formula	symmetry	case	theory	remark	result	measured
Sc$_2$PBr$_3$	P4/mmm	-	PET-MAD-S 1.6 (machine-learned potential)	-	G$_{Hill}$ 38.76 GPa; polycrystalline Young's modulus (Hill) 95.94 GPa; elastic stiffness constant C$_{11}$ 137.9 GPa; elastic stiffness constant C$_{12}$ 32.20 GPa; elastic stiffness constant C$_{13}$ 9.79 GPa; elastic stiffness constant C$_{33}$ 169.2 GPa	-
B2 RhAl	Pm$\bar{3}$m	(110) face, 6.4-Å-thick slab	DFT-PBEsol	-	density of states within about 0.2 eV of the Fermi energy 0.482 states/eV per atom	-
MoN	P6$_3$/mmc	neutral H interstitial defect, 32-site supercell, μ_Mo at the Mo-rich limit	PET-OMAD-S (machine-learned potential)	-	defect formation enthalpy ΔH$_f$ 1.62 eV	-
BiSc2N3	Immm	(010) surface, 4.8 Å film	DFT-PBE	-	CBM depth below vacuum 1.87 eV	-
Cu$_2$Sb	-	(001) surface slab, thickness ~12 Å, Pb replacing the outermost Sb atoms	vdW-DF-cx	-	E$_{vac}$ − E$_F$ 4.06 eV	-
Ni3Cl5Br	Cm	-	DFT-PBEsol	doubtful: it includes the strain energy of another functional's geometry	formation energy from the elements -0.64 eV atom⁻¹	-
ordered HgSe$_{0.4}$Te$_{0.6}$	R3m	(11$\bar{2}$0) face, 4.6-Å-thick slab	DFT-PBE	-	CBM depth below vacuum 4.01 eV	-
ThCr2Si2-type SrCo$_2$P$_2$	-	(101) face, 3.5-Å-thick slab	DFT-PBE	doubtful: it includes the strain energy of another functional's geometry	γ$_{surf}$ 1.16 J m-2	-
RuNiAl$_2$	P4/mmm	-	DFT-PBE	doubtful: it includes the strain energy of another functional's geometry	formation energy from the elements -0.68 eV atom⁻¹	-
GaBSb$_2$	R3m	(11$\bar{2}$0) face, 6.0-Å-thick slab	DFT-PBEsol	-	mean distance to the closest neighbouring atom 2.237 angstrom; separation of the film's two opposite outermost atomic planes 4.723 angstrom; minimum nearest-neighbour distance 1.729 angstrom	-
zinc blende BN	-	(110) face, 5.1-Å-thick slab	SevenNet-l3i5 (machine-learned potential)	-	γ$_{surf}$ 2.15 J m-2	-
anatase (TiO$_2$)	-	-	PW91	doubtful	m$_h$* (harmonic average over directions) 1.467 m0	hole mass = 0.8 m_e (anatase)
In$_2$GaAl$_2$PAs$_4$	Cm	-	PBE0@PBE	-	computed bandgap energy 1.87 eV	-
ordered Sn$_{0.25}$Si$_{0.75}$	Pmn2$_1$	(100) face, d$_{slab}$ = 8.1 Å, hydrogen termination	HSE06@PBE	-	CBM depth below vacuum 3.27 eV	-
Zr$_2$CN	R$\bar{3}$m	(10$\bar{1}$0) face, 4.7-Å-thick slab	DFT-PBEsol	-	γ$_{surf}$ 3.44 J m-2	-
BaC$_2$N$_2$S$_2$	C2/c	neutral vacant C site, supercell size: 28 atoms	DFT (r2SCAN)	-	average nearest-neighbor outward relaxation at the defect site -0.189 angstrom; maximum displacement of a host atom from its unrelaxed position 1.061 angstrom	-
SrCdF$_4$	R$\bar{3}$m	(11$\bar{2}$0) face, 4.0-Å-thick slab	DFT (LDA)	-	computed bandgap energy 4.35 eV	-
Sr$_2$CuO$_3$	Immm	(001) face, 6.4-Å-thick slab	PBE+D3	-	γ$_{surf}$ 0.82 J m-2	-
ordered Ta$_{0.5}$Nb$_{0.5}$C	P$\bar{6}$m2	(11$\bar{2}$0) face, 6.0-Å-thick slab	DFT-PBE	-	E$_{vac}$ − E$_F$ 3.84 eV	-
ordered WS$_{0.5}$Se$_{1.5}$	P$\bar{3}$m1	neutral vacant Se site (site 3 of 3), supercell size: 36 atoms	PBE+D3(BJ)	-	average nearest-neighbor outward relaxation at the defect site -0.057 angstrom; maximum displacement of a host atom from its unrelaxed position 0.064 angstrom	-
TiSi	Cmmm	(010) surface, 12.3 Å film	DFT (r2SCAN)	-	density of states within about 0.2 eV of the Fermi energy 0.632 states/eV per atom	-
2H-WTe$_2$	-	2D form, 2 ML	rev-vdW-DF2	-	energy of cleavage 0.38 J m-2	-
GeSnSSe	R3m	(11-20) surface, 8.0 Å film	DFT-PBEsol	-	ionization energy 4.73 eV	-
Mn$_3$Fe$_5$	Im$\bar{3}$m	-	DFT-PBE	-	density of states within about 0.4 eV of the Fermi energy 1.221 states/eV per atom; spin polarization near the Fermi level 51.57 %; largest local spin magnetic moment μ$_{spin}$ 2.047 μ_B	-